Computed values

1. Rh-Ir-Ag-Zn compound Rh$_{8}$IrAg$_{3}$Zn$_{12}$ in No. 65: r²SCAN formation energy -0.4 eV per atom
2. lithium hafnium oxide (Li$_{2}$Hf$_{3}$O$_{7}$) in No. 4: HSE06 magnetic moment 0.0 μB per atom
3. PbGeO$_{3}$ (lead metagermanate) in No. 148: r2SCAN+rVV10 density 7.25 g/cm³, cohesive energy 4.83 eV/atom; vs measured: PbGeO3 (phase not stated): density = 6.54 g/cm³ (single crystal)
4. Ba2FeSnO6 in I4mm: r²SCAN calculated band gap 0.5 eV
5. lithium manganese silver arsenide (Li$_{3}$MnAgAs$_{2}$) in No. 24: r²SCAN largest atomic moment 4.08 μB, magnetisation 0.00 T, lead of parallel spins over the best other order -146 meV per magnetic atom
6. cesium zinc cobalt telluride (Cs$_{2}$ZnCo$_{2}$Te$_{4}$) in No. 134: r2SCAN+rVV10 volume 32 Å³ per atom
7. manganese chloride (Mn$_{7}$Cl$_{12}$) in No. 166: r2SCAN+U+rVV10 (remark: the magnetic order is undecided) largest atomic moment 4.50 μB, magnetisation 0.41 T, lead of parallel spins over the best other order -90 meV per magnetic atom
8. lanthanum copper tin sulfide (LaCuSnS$_{3}$) in No. 59: PBEsol formation energy -1.1 eV per atom
9. beryllium chromium fluoride (Be$_{4}$CrF$_{11}$) in No. 53: r2SCAN+U+rVV10 density 1.85 g/cm³, energy above competing phases 45 meV/atom
10. iron cobalt germanide (Fe$_{5}$Co$_{8}$Ge$_{3}$) in No. 221: r²SCAN largest atomic moment 3.19 μB, magnetisation 1.75 T, size of the spin polarisation at Fermi level 64 %, lead of parallel spins over the best other order 124 meV per magnetic atom
11. Na-Ca-Bi compound NaCaBi in No. 129: r2SCAN+rVV10 formation energy -0.8 eV per atom
12. beryllium chromium chloride (BeCrCl$_{4}$) in No. 132: r2SCAN+U volume 28 Å³ per atom
13. cesium manganese arsenide (CsMn$_{4}$As$_{3}$) in No. 123: r2SCAN+rVV10 volume 23 Å³ per atom
14. Al2 Na2 O7 Sb2 in No. 150: PBE calculated band gap 3.2 eV
15. silver ruthenium oxide (AgRuO$_{3}$) in No. 148: r²SCAN density 6.72 g/cm³, energy above competing phases -18 meV/atom, cohesive energy 4.34 eV/atom
16. La-Ag-Sn compound LaAgSn in No. 216: r²SCAN shear modulus 30 GPa, Young's modulus 78 GPa
17. TiFeAs in P4/nmm: r²SCAN magnetic moment 0.0 μB per atom
18. sodium iron phosphide (NaFeP) in No. 129: r²SCAN density 3.56 g/cm³, energy above competing phases -70 meV/atom, cohesive energy 3.53 eV/atom
19. potassium tantalum sulfide (KTaS$_{3}$) in No. 9: HSE06 calculated least direct gap 1.79 eV, density 3.64 g/cm³
20. RbCdBr$_{3}$ (rubidium cadmium bromide) in No. 62: PBE volume 34 Å³ per atom
21. Tm$_{2}$S$_{3}$ (thulium(III) sulfide) in No. 62: HSE06 (remark: 4f levels left out) calculated band gap 1.4 eV; vs measured: Tm2S3 (cubic): band gap = 2.43 eV
22. lithium europium fluoride (LiEuF$_{3}$) in No. 176, transition: Curie: r2SCAN fit to orders, mean field mean-field Curie temperature by the fit to orders 22 K
23. Cl2 Mn3 O2 in No. 166: r2SCAN+rVV10 density 4.28 g/cm³, cohesive energy 4.39 eV/atom
24. Ag2Ni2TiO5 in Pm: r2SCAN+U magnetisation 0.00 T, lead of parallel spins over the best other order -12 meV per magnetic atom